Calculated properties

formula & space group & functional & average volume per atom [Å³/atom] \\
\hline
HfPd6Cd & P4/mmm & LDA & 15.0 \\